Al₂InScCu₄S₄Se₄ [C2, no. 5], -2% isotropic strain within the (100) plane by DFT-r2SCAN -> directional harmonic mean hole mass ⟨1/mh*⟩⁻¹ 0.553 m0, total energy per atom referenced to zero strain 6.143 meV per atom, average in-plane stress (tensile positive) -2.224 GPa
Ge₄Sb₂S₇ [R3̄m, no. 166] by r2SCAN+rVV10 (remark: doubtful) -> directional harmonic mean hole mass ⟨1/mh*⟩⁻¹ 0.226 m0
HfSrBaS₄ [Cmmm, no. 65], -0.5% isotropic strain within the (001) plane by vdW-DF3-opt2 (remark: doubtful) -> directional harmonic mean hole mass ⟨1/mh*⟩⁻¹ 0.840 m0
Zn₆PbTe₇ [R3m, no. 160] by DFT-PBEsol -> directional harmonic mean hole mass ⟨1/mh*⟩⁻¹ 0.313 m0
ZnCs₂Si [Cmcm, no. 63], biaxially strained by -3% in the (001) plane, cell otherwise fixed by DFT-r2SCAN -> directional harmonic mean hole mass ⟨1/mh*⟩⁻¹ 0.510 m0, total energy per atom referenced to zero strain 8.404 meV per atom, average in-plane stress (tensile positive) -1.285 GPa
PtCsO₆I [P312, no. 149] by DFT-PBEsol (remark: doubtful) -> directional harmonic mean hole mass ⟨1/mh*⟩⁻¹ 6.415 m0
chlorine (Cl) [Cmce, no. 64], uniaxial [100] strain of +2.25%, laterally clamped by HSE06+D3 (remark: doubtful) -> directional harmonic mean hole mass ⟨1/mh*⟩⁻¹ 7.066 m0
Li₅PTe [P4/mmm, no. 123] by HSE12 (remark: doubtful) -> directional harmonic mean hole mass ⟨1/mh*⟩⁻¹ 0.505 m0
LuAsO₃ [R3m, no. 160] by DFT-PBEsol (remark: doubtful) -> directional harmonic mean hole mass ⟨1/mh*⟩⁻¹ 2.209 m0
CAuClSe [Cmcm, no. 63], biaxially strained by -1.5% in the (010) plane, cell otherwise fixed by r2SCAN+D3(BJ) -> directional harmonic mean hole mass ⟨1/mh*⟩⁻¹ 1.107 m0
C6H2Cl2N2O [P212121], on the lattice of C6H2Br2N2O by DFT (LDA) (remark: doubtful) -> directional harmonic mean hole mass ⟨1/mh*⟩⁻¹ 7.773 m0
C₃Se₈ [P1̄, no. 2] by r2SCAN+D3(BJ) -> directional harmonic mean hole mass ⟨1/mh*⟩⁻¹ 1.050 m0